First-principles data

A neutral Be vacancy in Y2Be2GeO7 (space group P-421m) (Be-rich) was studied in r2SCAN, where its formation energy equals 8.3 eV.

orthorhombic perovskite CaCrO$_3$ was studied in r2SCAN+U+rVV10, where its electrons' least distance to the next band, among the states near their edge equals 0.00 eV, its electron mass in the lightest direction equals 7.71 mₑ, its electron mass in the heaviest direction equals 15.27 mₑ, its distance from the electrons' edge to the other spin's equals 0.00 eV, its electrons' distance to the next band at their edge equals 0.18 eV and its holes' least distance to the next band, among the states near their edge equals 0.00 eV.

Within r2SCAN, the (130) surface of Ti4N5 (space group I4/m) is found to have a surface energy of 1.3 J/m².

Within LDA, orthorhombic Ti$_3$Ru (space group Immm) is found to have a formation energy of -0.4 eV per atom.

tetragonal TmBi$_2$O$_4$Br (space group P4/mmm) was studied in r2SCAN, where its shear modulus equals 44 GPa and its Young's modulus equals 111 GPa.

A (100)-oriented surface of orthorhombic Zr$_2$AlGe (space group Amm2) was studied in r2SCAN, where its surface energy equals 1.9 J/m².

Within the study of a defect (r2SCAN, against HSE06's band edges), Li on Zn's site in wurtzite ZnSe (space group P63mc) is found to have a dopant's formation energy in mid-gap of -0.08 eV.

Within r2SCAN+U, scaled to measurement, orthorhombic Mg$_2$OS (space group Pmmn) is found to have an energy of Mn²⁺'s emission from r2SCAN+U of 1.82 eV.